Calculations on the Mg0.375Zn0.625S/ZnTe0.0625Se0.9375 heterojunction on ZnTe0.0625Se0.9375(001) with HSE06 + SOC yield a ΔE_c (second layer relative to the first layer) of -0.276 eV, a ΔE_v (first layer relative to the second layer) of -0.962 eV, a calculated band gap of the first layer of 3.42 eV and a calculated band gap of the second layer of 2.18 eV.
Calculations on the InTaO4 (110)/MgTiO3 (10-14) heterojunction with r2SCAN+rVV10 with HSE06 band edges yield a ΔE_v (film relative to the substrate) of 0.592 eV and a ΔE_c (film relative to the substrate) of 0.685 eV.
Calculations on the LuRh2 (110)/LaCrO3 (001) interface with r2SCAN+rVV10 with HSE06 band edges (remark: this method failed a lab check: a barrier's change between two metals on one substrate) yield an n-type SBH of 1.75 eV and a p-type SBH of 2.65 eV.
With r²SCAN, we obtain for CoSi2/GaAs (001) an energy per unit interface area of 1.58 J/m2.
With r2SCAN+rVV10, we obtain for P63/mmc Tb(10-11) on I-4 Zr3Te(101) an ideal work of separation of 2.31 J/m2, a minimum interfacial distance of 2.95 Å and a junction contact potential of -0.302 eV.
Calculations on the ScNiBi (110)/RuSb2 (110) interface with r2SCAN+rVV10 yield an ideal work of separation of 1.70 J/m2, a minimum interfacial distance of 2.47 Å and an interface dipole of -0.413 eV.
With r2SCAN+rVV10 with HSE06 band edges, we obtain for the TiAl3 (112)/LaCrO3 (001) interface (remark: this method failed a lab check: a barrier's change between two metals on one substrate) an n-type SBH of 1.60 eV and a p-type SBH of 2.81 eV.
With r2SCAN+rVV10 with HSE06 band edges, we obtain for the SnTe (111)/InGaZnO4 (11-20) heterojunction a ΔE_v (film relative to the substrate) of 3.11 eV and a ΔE_c (film relative to the substrate) of 0.374 eV.
With r2SCAN+rVV10, we obtain for P63/mmc Dy(0001) on Im-3m Mo(110) an ideal work of separation of 3.56 J/m2, a minimum interfacial distance of 2.77 Å and a junction contact potential of -1.32 eV.
Calculations on the TaO2 (110)/ZnP2 (001) interface with r2SCAN+rVV10 with HSE06 band edges (remark: this method failed a lab check: a barrier's change between two metals on one substrate) yield an n-type SBH of 0.953 eV and a p-type SBH of 1.17 eV.
With HSE, we obtain for rhombohedral Ge7 Sn1 Te8 (No. 160) a calculated E_g^SOC of 0.51 eV.
With r²SCAN, we obtain for ScSi/Si (111), with segregated P an energy per unit interface area of 0.722 J/m2.